DFT results

Q: What does r2SCAN with HSE06 band edges give for an AlV electrode on alumina (remark: a learned potential made the glass; doubtful)?
A: The hole barrier is 4.64 eV.

Q: What does r2SCAN with HSE06 band edges give for a Ba3Be electrode on hafnium oxide (remark: a learned potential made the glass; doubtful)?
A: The hole barrier is 4.55 eV.

Task: estimate the r2SCAN with HSE06 band edges result for a BaRu electrode on alumina (remark: a learned potential made the glass; doubtful).
Answer: hole barrier 5.05 eV

Task: estimate the r2SCAN with HSE06 band edges result for a Lu3Ca electrode on hafnium silicate (remark: a learned potential made the glass; doubtful).
Answer: hole barrier 5.16 eV

Q: What does r2SCAN with HSE06 band edges give for Mo3Pt on amorphous Al2O3 (remark: a learned potential made the glass; doubtful)?
A: The hole barrier is 4.16 eV.

Q: What does r2SCAN with HSE06 band edges give for a HfMg electrode on alumina (remark: a learned potential made the glass; doubtful)?
A: The hole barrier is 4.91 eV.

Task: estimate the r2SCAN with hybrid band edges result for the Sc0.7Sn0.3O1.65/4H-SiC interface (remark: a learned potential made the glass).
Answer: hole barrier 1.75 eV

Task: estimate the r2SCAN+rVV10 with HSE06 band edges result for cesium lead chloride (100) covered by zirconium ditelluride (0001) (remark: this method failed a lab check: a barrier's change between two metals on one substrate).
Answer: hole barrier -0.0477 eV

Q: What does r2SCAN with HSE06 band edges give for Au3Zn on amorphous SiO2 (remark: a learned potential made the glass; doubtful)?
A: The hole barrier is 4.81 eV.

Task: estimate the r2SCAN+rVV10 with HSE06 band edges result for lead sulfide (100) covered by platinum(100), lattice match 3 (remark: this method failed a lab check: a barrier's change between two metals on one substrate).
Answer: hole barrier 0.506 eV

Q: What does r2SCAN with hybrid band edges give for the Hf0.6Ta0.4O1.6N0.4/gallium nitride interface (remark: a learned potential made the glass)?
A: The hole barrier is 0.252 eV.

Task: estimate the r2SCAN with HSE06 band edges result for a Ga3Zr electrode on hafnium oxide (remark: a learned potential made the glass; doubtful).
Answer: hole barrier 4.09 eV

Task: estimate the r2SCAN with hybrid band edges result for amorphous Al0.9Mg0.1O1.05N0.26 on GaN (remark: a learned potential made the glass).
Answer: hole barrier 0.724 eV

Task: estimate the r2SCAN with hybrid band edges result for the Hf0.7Ca0.3O1.7/4H-SiC interface (remark: a learned potential made the glass).
Answer: hole barrier 2.38 eV

Task: estimate the r2SCAN with HSE06 band edges result for a W3Tl electrode on silica (remark: a learned potential made the glass; doubtful).
Answer: hole barrier 5.13 eV

Task: estimate the r2SCAN with HSE06 band edges result for an OsTa electrode on silica (remark: a learned potential made the glass; doubtful).
Answer: hole barrier 5.24 eV

Q: What does r2SCAN with HSE06 band edges give for a V3Sn electrode on zirconia (remark: a learned potential made the glass; doubtful)?
A: The hole barrier is 3.80 eV.

Q: What does r2SCAN+rVV10 with HSE06 band edges give for thallium bismuth sulfide (10-14) covered by aluminum(111), lattice match 2 (remark: this method failed a lab check: a barrier's change between two metals on one substrate)?
A: The hole barrier is 0.803 eV.

Task: estimate the r2SCAN+rVV10 with HSE06 band edges result for Bi2OS2(001) covered by yttrium phosphide (100) (remark: this method failed a lab check: a barrier's change between two metals on one substrate).
Answer: hole barrier 1.05 eV

Task: estimate the r2SCAN with HSE06 band edges result for a zirconium trialuminide electrode on zirconia (remark: a learned potential made the glass; doubtful).
Answer: hole barrier 4.18 eV

Task: estimate the r2SCAN with HSE06 band edges result for a MoSc electrode on hafnium oxide (remark: a learned potential made the glass; doubtful).
Answer: hole barrier 4.50 eV

Task: estimate the r2SCAN with HSE06 band edges result for an Au3W electrode on zirconia (remark: a learned potential made the glass; doubtful).
Answer: hole barrier 3.39 eV

Q: What does r2SCAN with HSE06 band edges give for a CoNb electrode on hafnium silicate (remark: a learned potential made the glass; doubtful)?
A: The hole barrier is 4.74 eV.

Q: What does r2SCAN with HSE06 band edges give for a RuTl electrode on silica (remark: a learned potential made the glass; doubtful)?
A: The hole barrier is 5.29 eV.

Q: What does r2SCAN with HSE06 band edges give for a W3Ba electrode on alumina (remark: a learned potential made the glass; doubtful)?
A: The hole barrier is 5.12 eV.

Q: What does r2SCAN+rVV10 with HSE06 band edges give for the titanium carbide (100)/1L-Bi2Se3 junction (remark: this method failed a lab check: a barrier's change between two contacts, against spectra)?
A: The hole barrier is 1.63 eV.

Task: estimate the r2SCAN with hybrid band edges result for the Sr0.8Lu0.2O1.1/gallium nitride interface (remark: a learned potential made the glass).
Answer: hole barrier 0.175 eV

Q: What does r2SCAN with HSE06 band edges give for Mo3Pt on amorphous ZrO2 (remark: a learned potential made the glass; doubtful)?
A: The hole barrier is 3.74 eV.

Task: estimate the r2SCAN+rVV10 with HSE06 band edges result for the vanadium diselenide/1L-BiOCl junction (remark: this method failed a lab check: a barrier's change between two contacts, against spectra).
Answer: hole barrier 3.00 eV

Task: estimate the r2SCAN with HSE06 band edges result for a Ru3Co electrode on zirconia (remark: a learned potential made the glass; doubtful).
Answer: hole barrier 3.43 eV

Q: What does r2SCAN with HSE06 band edges give for a Ni3Ru electrode on alumina (remark: a learned potential made the glass; doubtful)?
A: The hole barrier is 3.87 eV.

Task: estimate the r2SCAN with HSE06 band edges result for an AuPt electrode on hafnium silicate (remark: a learned potential made the glass; doubtful).
Answer: hole barrier 3.44 eV